Computed values

At the RPBE//r2SCAN+rVV10 level, the reaction Si-H* + Al(NMe2)3 → Si-Al(NMe2)2* + HNMe2 (ligand exchange on a hydrogen-ended surface) on H-saturated Si(100)-2×1 (two H per dimer, one on each Si) (1.18 nm² cell) (remark: not checked against measurements) shows an initial-state adsorption energy ΔE_ads (negative if energetically favourable) of 0.49 eV, a ΔE from infinitely separated reactants to infinitely separated products of 0.47 eV, an E(adsorbed products before desorption) − E(separated reactants) of 0.00 eV and a desorption energy of the gas-phase product of 0.47 eV.
According to ωB97M-V//r2SCAN+rVV10, the etch step (*O)2SiF2 + Cl2(g) → (*O)SiClF2 + *OCl (Cl2 breaking the Si-O back bond) on amorphous SiO2 with 4.1 F/nm² (at a site where one Si atom starts bonded to F at 1.56, F at 1.58, O at 1.60, O at 1.61 Å, 1.45 nm² cell) (remark: not checked against measurements; one patch of a glass that a learned potential made; one site of one small amorphous model; the surface is metastable, as it has a lower form) has an initial-state adsorption energy E_ads (negative values indicate binding) of -0.38 eV, a reaction energy ΔEr from the isolated reactants to the product of 1.38 eV and a lowest reaction energy found among the sites, separated reactants to product of 1.21 eV.